First-principles data

With r2SCAN+rVV10, we obtain for a tetragonal BaTiO₃(001) thin film (space group P4mm) with chromium (001) top and bottom electrodes shorted together (16 cation planes thick, ending in TiO2 below and BaO above, bcc Cr strained to fit the film, single domain, polarized away from the top interface) (remark: not checked against measurements; an interface reacted; carriers spilled into the film in r2SCAN+rVV10, so barriers and fields reflect a pinned band edge, not the interface) an OOP polarization at E = 0 for the atomic configuration at the center of the film of 36.8 μC/cm² and an electric displacement field (D) at the film midplane of 37.6 μC/cm².
With r2SCAN+rVV10, we obtain for a shorted capacitor of wurtzite AlN (0001) between Ru(0001) electrodes (6 cation planes thick, hcp Ru strained to fit the film, abrupt single-domain model) (remark: not checked against measurements; the film is so thin that its interfaces distort its middle) a normal component of the zero-field polarization for the geometry of the film's central layers, measured from the centrosymmetric layered hexagonal structure of 135.6 μC/cm² and an out-of-plane lattice strain in the center of the film relative to bulk under the same in-plane strain of 0.0 %.
Calculations on a tetragonal P42/nmc Hf₀.₅Zr₀.₅O₂ (100) film sandwiched between Mo(110) electrodes under short-circuit conditions (8 cation planes thick, ordered alloy, clamped to the polar phase's lattice, pseudocubic indices, fourfold axis in the plane along the polar phase's long axis, bcc Mo strained to fit the film, abrupt single-domain model) with r2SCAN+rVV10 (remark: not checked against measurements) yield an out-of-plane zero-field polarization of the structure at the film center, relative to cubic fluorite of 0.9 μC/cm², an electric displacement field (D) at the film midplane of 1.0 μC/cm² and an out-of-plane lattice strain in the center of the film relative to bulk under the same in-plane strain of 0.1 %.
With r2SCAN+rVV10, we obtain for the short-circuited W(110)/Pca2_1-Hf₀.₅Zr₀.₅O₂(001)/W(110) heterostructure (bcc tungsten constrained to the film's in-plane cell, ordered alloy 8 cationic layers thick held at +2% biaxial strain, one domain, sharp interfaces, polarization defined against the cubic fluorite parent) (remark: not checked against measurements) an out-of-plane zero-field polarization of the structure at the film center, relative to cubic fluorite of 53.9 μC/cm², an electric displacement field (D) at the film midplane of 54.9 μC/cm², an out-of-plane lattice strain in the center of the film relative to bulk under the same in-plane strain of -0.4 % and an average out-of-plane polar cation–anion displacement in the bulk of 0.27 angstrom.